Computed values

According to r²SCAN+rVV10, TiSc3Rb3Se8 (R-3m) has an occupied Se 4p band centre relative to the VBM of -2.20 eV.
At the r²SCAN+rVV10 shifted to the HSE06 gap level, BiCsGeCl6 (P312) shows an ordinary refractive index at 589 nm of 1.94 and a refractive index along the c axis at 589 nm of 1.93.
At the r2SCAN level, CuMgP (F-43m) shows a theoretical band gap of 1.15 eV.
At the r²SCAN+rVV10 level, C8H13NO3S (P21) shows a formation enthalpy of -0.29 eV atom⁻¹.
According to r²SCAN+rVV10, Ba2PtAgN (P4/mmm) has a principal EFG component V_zz at the N site of -0.51 ×10²¹ V/m², an EFG asymmetry (N) of 0.00, an absolute value of the nuclear quadrupole coupling constant of nitrogen of 0.250 MHz and a frequency of the uppermost N NQR line of 0.187 MHz.
At the r²SCAN+rVV10 level, C2H5N4O3PZn (C2/c) shows an O 2p electron count per atom (filled states) of 5.1, an occupied O 2p band centre relative to the VBM of -2.98 eV, a N 2p electron count per atom (filled states) of 4.0, an occupied N 2p band centre relative to the VBM of -4.53 eV, a H 1s electron count per atom (filled states) of 0.6 and an occupied H 1s band centre relative to the VBM of -6.62 eV.
At the r2SCAN level, SrYNi2Si4 (Amm2) shows an imaginary dielectric function ε_2 (interband only) at 0.5 eV of 47, an imaginary dielectric function ε_2 (interband only) at 0.75 eV of 31, an imaginary dielectric function ε_2 (interband only) at 1 eV of 19, an imaginary dielectric function ε_2 (interband only) at 1.25 eV of 13, an imaginary dielectric function ε_2 (interband only) at 1.5 eV of 11 and an imaginary dielectric function ε_2 (interband only) at 2 eV of 13.
According to r2SCAN, Rh3LaAs2 (C2/m) has an As 4s electron count per atom (filled states) of 1.5, an occupied As 4s band center relative to the Fermi level of -12.08 eV, an As 4p electron count per atom (filled states) of 3.4 and an occupied As 4p band center relative to the Fermi level of -4.50 eV.
According to r2SCAN, Al5La4Ca (P4/mmm) has an intraband plasma frequency of 2.92 eV, a square root of the mean-square Fermi velocity of 4.05 ×10⁵ m/s, a bulk resistivity × electron mean free path of 29.7 ×10⁻¹⁶ Ω m², a minimum plasma energy ħω_p of 2.62 eV, a highest plasma frequency ω_p in any direction of 3.06 eV and a best-axis ρλ of 26.7 ×10⁻¹⁶ Ω m².
At the r2SCAN level, V3C (Cmcm) shows a free-carrier plasma energy without interband screening of 3.97 eV, a minimum unscreened plasma energy over polarizations of 3.82 eV, a lowest plasmon frequency of 14.01 eV, a solar absorptance at zero transmittance of 42 %, a fraction of daylight transmitted by a 10-nm-thick film of 16 % and a width of the energy range where the principal components of Re ε differ in sign of 0.00 eV.
At the r2SCAN level, Sr6PtC2N7 (P21212) shows a formation enthalpy of -0.88 eV atom⁻¹.
According to r2SCAN, Zn11Co2 (I-43m) has a Co 3d contribution to N(E_F) in states per eV per Co atom of 0.96 and a Zn 3d contribution to N(E_F) in states per eV per Zn atom of 0.005.
At the r2SCAN level, CaFeGe2 (P21/m) shows a maximum spin moment within an atomic sphere of 2.36 Bohr magnetons.
According to r2SCAN, Ga6Sc2Ca (Immm) has a Sc 3d electron count per atom (filled states) of 1.9, an occupied Sc 3d band center relative to the Fermi level of -1.95 eV, a Ga 4s electron count per atom (filled states) of 1.1, an occupied Ga 4s band center relative to the Fermi level of -6.92 eV, a Ga 4p electron count per atom (filled states) of 2.4 and an occupied Ga 4p band center relative to the Fermi level of -2.95 eV.
According to r2SCAN, Gd2YMg3Rh2Cu (Amm2) has a formation enthalpy of -0.48 eV atom⁻¹.
At the r2SCAN level, PtRhBa (Imma) shows a distance between nearest platinum atoms of 2.78 Å, a shortest Rh–Pt distance of 2.80 Å and a shortest Ba–Rh distance of 3.27 Å.